With PET-OMat-S (machine-learned potential), we obtain for the neutral Zr_Sc defect (site 3 of 5) in ScZr (P3m1, no. 156) (40-atom cell, Sc-rich) an E_form of -0.08 eV.

Calculations on the neutral Sc_i defect in ScIn3O6 (R3, no. 146) (30-atom cell, from the pure elements) with DFT-PBE yield an E_form of 0.10 eV.

With rev-vdW-DF2, we obtain for the neutral V_Ti defect in TiPtSe4 (P-3m1, no. 164) (24-atom cell, from the pure elements) (remark: doubtful: it includes the strain energy of another functional's geometry) an E_form of 4.85 eV.

Calculations on the neutral V_Se defect in ordered MoS1.5Se0.5 (Pm, no. 6) (36-atom cell, from the pure elements) with DFT (LDA) (remark: doubtful: it includes the strain energy of another functional's geometry) yield an E_form of 2.83 eV.

With PET-OMat-S (machine-learned potential), we obtain for the neutral V_Ta defect (6-fold site) in Ta2NbN3 (P-6, no. 174) (36-atom cell, from the pure elements) an E_form of 3.29 eV.

Calculations on the neutral As_i defect in ordered InAs0.75P0.25 (P-43m, no. 215) (32-atom cell, from the pure elements) with DFT-PBEsol yield an E_form of 2.56 eV.

Calculations on the neutral V_Ti defect in Mg2TiSiO6 (R3, no. 146) (40-atom cell, from the pure elements) with DFT-r2SCAN yield an E_form of 15.03 eV.

Calculations on the neutral Bi_i defect in BiSb3Se3Te3 (Pm, no. 6) (40-atom cell, from the pure elements) with r²SCAN+rVV10 (remark: doubtful: it includes the strain energy of another functional's geometry) yield an E_form of 2.48 eV.

Calculations on the neutral V_S defect (site 2 of 2) in GeSSe (P3m1, no. 156) (24-atom cell, from the pure elements) with DFT (LDA) (remark: doubtful: it includes the strain energy of another functional's geometry) yield an E_form of 1.05 eV.

With DFT-r2SCAN, we obtain for the neutral O_i defect in ordered In0.8Ga0.2As (Cm, no. 8) (30-atom cell, from the pure elements) (remark: doubtful: it includes the strain energy of another functional's geometry) an E_form of -1.15 eV.

With PET-MAD-S 1.6+D3(BJ) (machine-learned potential), we obtain for a neutral Ga vacancy in a sheet of InGaSeTe (36-atom cell, from the pure elements) an E_form of 1.33 eV.

Calculations on a neutral S-on-Ge antisite in GeS2 (Ibam) (under -2.4% of biaxial strain in the (001) plane, 36-atom cell, Ge-rich) with DFT (LDA) (remark: doubtful: it includes the strain energy of another functional's geometry) yield an E_form of 3.36 eV.

With DFT-PBE, we obtain for a neutral W vacancy (site 1 of 2) in WMoS3Se (P3m1) (36-atom cell, from the pure elements) (remark: doubtful: it includes the strain energy of another functional's geometry) an E_form of 6.15 eV.

With DFT (LDA), we obtain for the neutral V_Al defect in Ga5AlAs6 (P3m1, no. 156) (48-atom cell, from the pure elements) (remark: doubtful: it includes the strain energy of another functional's geometry) an E_form of 3.87 eV.

With PET-OMAD-S (machine-learned potential), we obtain for the neutral Au_Ag defect in AuAg (P-6m2, no. 187) (36-atom cell, Ag-rich) an E_form of 0.07 eV.

Calculations on the neutral V_Zn defect (site 1 of 2) in CdMgZn2S4 (P3m1, no. 156) (32-atom cell, from the pure elements) with MACE-MPA-0 (machine-learned potential) yield an E_form of 3.50 eV.